DFT results

GaAlIn₂O₆ [Cm]; DFT (PBEsol); computed bandgap energy 1.34 eV
GaIn₄P₅ [Imm2], uniaxial strain ∥ [001]: -2.4%; DFT (PBEsol); hole eff. mass (directional harmonic avg.) 0.143 mₑ; strain-induced change in total energy 2.707 meV per atom; stress along the uniaxial loading direction (positive for tension) -1.427 GPa
LiNa₅S₆ [Amm2], +1.6% (010) biaxial strain; DFT (PBE); conduction-band effective mass 0.36 mₑ
InGaAsSb [P3m1]; DFT (LDA); volume per atom 27.6 Å³ per atom
NbWTe₄, two-dimensional structure; BLYP; near-Fermi-level density of states (DOS, window half-width ≈ 0.2 eV) 0.688 states/eV per atom
Ta₂LiKO₆ [R3], P = 9 GPa; DFT (PBE); conduction-band effective mass 0.93 mₑ
Ni2S3O9 [P63/m]; PBE+U; total magnetic moment per atom 0.00 μ_B/atom
HfMoN2 [Pmmn]; MACE-MPA-0 (machine-learned potential); volume per atom 10.9 Å³ per atom